Simulation summary

cubic Sc2O3 (Ia-3, No. 206), zirconium-aluminum pair (Zr_Sc–Al_Sc), defect charge 0, C1 point symmetry / DFT-r2SCAN / mean Al–O distance (defect Al to 5 O neighbours): 1.955 Å / total spin moment m_spin: 1 Bohr magnetons